Calculated properties

According to r2SCAN+U, Fe3Cr2O6 (space group P-1) has a net magnetization of 0.00 μB/atom. At the r2SCAN meta-GGA level, Y3Sc4Zr3Rh6B14 (space group P6/mmm) shows a net magnetization of 0.00 μB/atom. At the r2SCAN+U level, magnesium nickel ruthenium oxide (Mg4Ni2RuO8) (space group Pmmn) (remark: the magnetic order is undecided) shows a net magnetization of 0.13 μB/atom. According to r2SCAN meta-GGA, lithium niobium iron phosphide (LiNbFe2P2) (space group P4mm) has a net magnetization of 0.69 μB/atom.